PBEsol run on ordered YGa1.5Al1.5N4 in Pm, monoclinic finished: crystallographic density D_x = 4.814 g/cm³, average distance from each atom to its closest neighbor = 1.950 Å, lattice parameter a = 7.778 Å, b = 3.284 Å, lattice parameter c = 7.842 Å, conventional-cell β = 93.14 deg
LDA run on YScAl2N4 in Pmmm, orthorhombic finished: crystallographic density D_x = 4.736 g/cm³, average distance from each atom to its closest neighbor = 2.161 Å, lattice parameter a = 3.101 Å, b = 4.424 Å, lattice parameter c = 6.233 Å, mean Sc–neighbor distance (6 nearest neighbors) = 2.159 Å
PBE run on Ba2SrHf3O9 in Cmmm, orthorhombic finished: crystallographic density D_x = 7.814 g/cm³, average distance from each atom to its closest neighbor = 2.264 Å, lattice parameter a = 5.935 Å, b = 17.79 Å, lattice parameter c = 4.194 Å, mean Hf–neighbor distance (6 nearest neighbors) = 2.097 Å
PBE run on ordered Ba4BiAs0.5P0.5 in Amm2, orthorhombic finished: crystallographic density D_x = 5.382 g/cm³, average distance from each atom to its closest neighbor = 3.432 Å, lattice parameter a = 7.397 Å, b = 7.324 Å, lattice parameter c = 18.48 Å, mean As–neighbor distance (9 nearest neighbors) = 3.653 Å
PBEsol run on ordered In0.25Al0.75As0.5Sb0.5 in Pm, monoclinic finished: crystallographic density D_x = 4.498 g/cm³, average distance from each atom to its closest neighbor = 2.535 Å, lattice parameter a = 6.965 Å, b = 4.256 Å, lattice parameter c = 7.338 Å, conventional-cell β = 90.16 deg
PBEsol run on Ni4BiAs3P4 in P1, triclinic finished: crystallographic density D_x = 7.251 g/cm³, average distance from each atom to its closest neighbor = 2.289 Å, lattice parameter a = 5.658 Å, b = 5.662 Å, lattice parameter c = 5.670 Å, mean As–neighbor distance (4 nearest neighbors) = 2.409 Å
PBEsol run on ordered GeSe1.5S0.5 in C2, monoclinic finished: crystallographic density D_x = 4.407 g/cm³, average distance from each atom to its closest neighbor = 2.306 Å, lattice parameter a = 10.94 Å, b = 5.796 Å, lattice parameter c = 5.697 Å, conventional-cell β = 120.3 deg
PBE run on YInSc4AlN7 in Imm2, orthorhombic finished: crystallographic density D_x = 5.077 g/cm³, average distance from each atom to its closest neighbor = 2.224 Å, lattice parameter a = 3.217 Å, b = 4.609 Å, lattice parameter c = 22.44 Å, mean Y–neighbor distance (6 nearest neighbors) = 2.319 Å
PBE+D3(BJ) run on ordered Sc0.5Al0.5B5N6 in Imm2, orthorhombic finished: crystallographic density D_x = 2.540 g/cm³, average distance from each atom to its closest neighbor = 1.493 Å, lattice parameter a = 7.944 Å, b = 12.54 Å, lattice parameter c = 4.571 Å, mean Al–neighbor distance (3 nearest neighbors) = 1.753 Å
LDA run on ordered Ag3CrO4Br0.5Cl0.5 in P4mm, tetragonal finished: crystallographic density D_x = 6.181 g/cm³, average distance from each atom to its closest neighbor = 1.997 Å, lattice parameter a = 7.162 Å, lattice parameter c = 5.208 Å, mean Cl–neighbor distance (6 nearest neighbors) = 2.604 Å, mean Br–neighbor distance (6 nearest neighbors) = 2.669 Å
PBEsol run on Ca12BiP2Sb3O3 in Fmm2, orthorhombic finished: crystallographic density D_x = 3.865 g/cm³, average distance from each atom to its closest neighbor = 2.595 Å, lattice parameter a = 6.468 Å, b = 19.36 Å, lattice parameter c = 15.99 Å, mean Bi–neighbor distance (9 nearest neighbors) = 3.256 Å
PBEsol run on ordered Nb0.5Ta0.5TiO4 in C2/m, monoclinic finished: crystallographic density D_x = 6.225 g/cm³, average distance from each atom to its closest neighbor = 1.989 Å, lattice parameter a = 9.448 Å, b = 5.950 Å, lattice parameter c = 4.723 Å, conventional-cell β = 91.10 deg